DFT results

orthorhombic Mg2Pb3Se3S2 (space group Imm2, orthorhombic); OFR2; calculated minimum vertical band gap: 1.071 eV
CuAlSSe (space group I212121), +3% biaxial strain in the (010) plane; HSE06 hybrid DFT; calculated minimum vertical band gap: 2.544 eV
rhombohedral Pb2Zn2STe3 (space group R3m, rhombohedral); r2SCAN meta-GGA; calculated minimum vertical band gap: 1.063 eV
triclinic C26H12Se8 (space group P-1, triclinic); PBEsol+D3; calculated minimum vertical band gap: 1.624 eV
orthorhombic Ba3SrSi2O8 (space group Amm2, orthorhombic); TASK; calculated minimum vertical band gap: 5.072 eV
half-Heusler ScAuSn; HSE06 hybrid DFT; calculated minimum vertical band gap: 1.722 eV
rhombohedral Ru4Si3Ge (space group R3, rhombohedral); PBEsol+SOC (remark: doubtful: the gap is so narrow that the bands may be crossed or inverted); calculated minimum vertical band gap: 0.232 eV
monoclinic H3PO4 (space group Cm, monoclinic), P = 4 GPa; DD-RSH-CAM; calculated minimum vertical band gap: 11.48 eV
La4Y2C3Se3 (space group C2/m); HSE06 hybrid DFT; calculated minimum vertical band gap: 0.428 eV
rhombohedral Al7P2As2Sb3 (space group R3m, rhombohedral); HSE06 hybrid DFT; calculated minimum vertical band gap: 1.095 eV
orthorhombic Ga4Al3Sb2As5 (space group Imm2, orthorhombic); HSE06 hybrid DFT; calculated minimum vertical band gap: 1.159 eV
trigonal CsCdCoH6 (space group P312, trigonal); HSE06 hybrid DFT; calculated minimum vertical band gap: 4.020 eV; directionally averaged hole effective mass (harmonic mean): 0.745 m0
cubic Kr (space group Fm-3m, cubic); DD-r2SCANH; calculated minimum vertical band gap: 12.07 eV; 50th-percentile optical transition energy: 17.75 eV; vs measured: Kr (solid, Fm-3m): band gap 11.6 eV (single crystal)
HfSe3 (space group Cmcm), +1% biaxial strain in the (010) plane; DFT-LDA; calculated minimum vertical band gap: 0.469 eV
RbLiGeF6 (space group P312), +1% biaxial strain in the (11-20) plane; DFT (PBEsol); calculated minimum vertical band gap: 6.216 eV
cubic SiH4 (space group I-43m, cubic), under biaxial strain of -0.8% in the (111) plane; rVV10; calculated minimum vertical band gap: 6.605 eV
monoclinic GaSeBr7 (space group Pc, monoclinic), uniaxial strain ∥ [100]: +2%; evGW0@r2SCAN; calculated minimum vertical band gap: 4.380 eV
orthorhombic Al5Sb3Te3 (space group Pmm2, orthorhombic), biaxially strained by +1.5% in the (001) plane, cell otherwise fixed; HSE06 hybrid DFT; calculated minimum vertical band gap: 1.552 eV; ΔE vs. the undeformed cell: 3.793 meV per atom; average of the two in-plane principal stresses (tension taken as positive): 1.299 GPa
SnSi4O9 (space group C2); HISS; calculated minimum vertical band gap: 4.909 eV; isotropic shear modulus μ (Hill approximation): 75.77 GPa; Young's modulus (Voigt–Reuss–Hill average): 191.2 GPa; Poisson's ratio (Voigt–Reuss–Hill average): 0.262; polycrystalline longitudinal elastic wave velocity vl: 7.635 km s⁻¹; vt (polycrystal): 4.336 km s⁻¹
rhombohedral Sb2Se3 (space group R-3c, rhombohedral); HSE06 hybrid DFT; calculated minimum vertical band gap: 0.987 eV; vs measured: Sb2Se3 (Pnma): smallest direct gap 1.22 eV
SiSe2 (space group P-3m1); B1WC; calculated minimum vertical band gap: 1.970 eV; 50th-percentile optical transition energy: 6.046 eV
orthorhombic InGaPAs (space group Pmm2, orthorhombic); DFT (PBEsol); calculated minimum vertical band gap: 0.278 eV
tetragonal Rb5AgO2Te (space group P4/mmm, tetragonal); DD-r2SCANH; calculated minimum vertical band gap: 3.539 eV
2H-Si, +2.25% shear, axes [0001] and [1-100]; HSE06 hybrid DFT; calculated minimum vertical band gap: 1.658 eV; directionally averaged hole effective mass (harmonic mean): 0.258 m0; ΔE vs. the undeformed cell: 1.716 meV per atom; shearing stress: 1.215 GPa; vs measured: unstrained Si (Fd-3m): hole mass 0.52 m_e (density-of-states, heavy and light bands, split-off band excluded); unstrained Si (phase not stated): smallest direct gap 3.4 eV (4.2 K, at the Γ point)
monoclinic NbSCl2 (space group C2, monoclinic); DFT (PBEsol); calculated minimum vertical band gap: 0.935 eV
triclinic C4H12Sb10S8 (space group P-1, triclinic), P = 2 GPa; HSE06+D3 (remark: doubtful: the cell isn't fully relaxed); calculated minimum vertical band gap: 1.571 eV
trigonal PtSSe (space group P3m1, trigonal), +1% axial strain along [11-20] at fixed cross-section; optB88-vdW (remark: doubtful: the gap is so narrow that the bands may be crossed or inverted); calculated minimum vertical band gap: 0.542 eV
rhombohedral Cd5SSeTe3 (space group R3m, rhombohedral), under biaxial strain of +1.5% in the (0001) plane; HSE06 hybrid DFT; calculated minimum vertical band gap: 1.057 eV; ΔE vs. the undeformed cell: 2.940 meV per atom; average of the two in-plane principal stresses (tension taken as positive): 1.129 GPa
triclinic Sr10N4SeS3 (space group P1, triclinic), under biaxial strain of -3% in the (010) plane; r2SCAN meta-GGA; calculated minimum vertical band gap: 1.282 eV
Cd4HfGeO8 (space group C2/m); HSE06 hybrid DFT; calculated minimum vertical band gap: 2.393 eV
triclinic C14H14N4O4 (space group P-1, triclinic), P = 0.5 GPa; optB86b-vdW; calculated minimum vertical band gap: 1.611 eV
trigonal CaGeF6 (space group P-31c, trigonal); DFT (PBEsol); calculated minimum vertical band gap: 6.188 eV